Calculated properties

decomposition of adsorbed Si2Cl6 to adsorbed SiCl2SiCl3 and adsorbed Cl on silicon-terminated C54 TiSi2(111) with 8.8 preadsorbed bromine atoms per square nanometer, cell cross-section 1.36 nm^2 | harmonic transition-state theory on rev-vdW-DF2 (remark: this method missed its lab check on clean surfaces' barriers; the layer has a lower arrangement that the search missed; the barrier may be too high, as the path starts above the reactants' lowest state; the surface itself rearranges; counts from the reactant's rearranged layer; the top may be too high, as its layer is in a higher form than the reactant's; the search may have missed a lower arrangement of the layer; may include a further rebuilding of the surface; the layer is metastable; the barrier may be too low, as DFT didn't follow the whole path; may be too fast, as any rise to the separated fragments isn't counted) | log₁₀ of the reaction probability per gas-surface collision at 300 °C, without blocking by the layer: -27.6
diamond cubic Si (space group Fd-3m), Ag on Si's site | DD-RSH-CAM (remark: unreliable, as a larger cell changes the relaxation energy greatly) | reorganisation energy λ for electron capture by a centre of charge +1: 0.16 eV